Simulation summary

formula & space group & method & result & experiment \\
\hline
BiNpO4(OH)2 & P-1 & r2SCAN shifted to the HSE06 gap & 589 nm refractive index along an indicatrix axis inclined at 54° to b 2.08; principal refractive index at 589 nm (29° from a) 2.41; RI at 589 nm (40° from the c axis) 2.54 & - \\
Ba2Ni(PO4)2 & P21/c & r2SCAN+U shifted to the HSE06 gap & refractive index at 589 nm for light polarized along b 1.69; principal refractive index at 589 nm (52° from a) 1.70; RI at 589 nm (35° from the c axis) 1.71 & - \\
Au2SCl2 & P-1 & r2SCAN+rVV10 shifted to the HSE06 gap & principal refractive index at 589 nm (46° from a) 1.31; 589 nm refractive index along an indicatrix axis inclined at 29° to b 2.16; RI at 589 nm (38° from the c axis) 2.51 & - \\
Sb2Te2Se & R3m & r2SCAN shifted to the HSE06 gap+SOC & ordinary index no at 589 nm (E ⊥ c) 4.70; refractive index nc at 589 nm 6.76 & - \\
K2PbCoCl6 & P-1 & r2SCAN+U+rVV10 shifted to the HSE06 gap & 589 nm refractive index along an indicatrix axis inclined at 44° to b 1.86; RI at 589 nm (15° from the c axis) 1.87; 589 nm refractive index along an indicatrix axis inclined at 48° to b 1.89 & - \\
Cs2SrFeBr6 & C2/m & r2SCAN+U+rVV10 shifted to the HSE06 gap & principal refractive index at 589 nm (11° from a) 1.80; 589 nm refractive index along an indicatrix axis inclined at 9° to b 1.80; RI at 589 nm (7° from the c axis) 1.83 & - \\
CrO3 & Ama2 & r2SCAN+rVV10 shifted to the HSE06 gap & refractive index along the a axis at 589 nm 2.25; refractive index at 589 nm for light polarized along b 2.38; refractive index nc at 589 nm 2.37 & CrO3 (Ama2): refractive index = 1.722 (film, at 248 nm), refractive index = 1.634 (film, at 193 nm) \\
CsRhH4 & C2/c & r2SCAN shifted to the HSE06 gap & n(589 nm) for E ⊥ bc 1.87; refractive index at 589 nm for light polarized along b 1.88; refractive index nc at 589 nm 2.97 & - \\
ordered Ba0.5Sr2.5As2 & C2/m & r2SCAN+rVV10 shifted to the HSE06 gap & refractive index along the a axis at 589 nm 3.06; refractive index nc at 589 nm 3.10; refractive index at 589 nm for light polarized along b 3.59 & - \\
AgAuCl4 & C2/c & r2SCAN+rVV10 shifted to the HSE06 gap & refractive index at 589 nm for light polarized along b 2.16; principal refractive index at 589 nm (51° from a) 2.38; RI at 589 nm (24° from the c axis) 2.80 & - \\
Ce4ThN5H4 & I-4 & r2SCAN shifted to the HSE06 gap & ordinary index no at 589 nm (E ⊥ c) 3.73; refractive index nc at 589 nm 3.76 & - \\
MgGeF4 & C2 & r2SCAN+rVV10 shifted to the HSE06 gap & refractive index along the a axis at 589 nm 1.55; RI (λ = 589 nm, ⊥ ab plane) 1.59; refractive index at 589 nm for light polarized along b 1.63 & - \\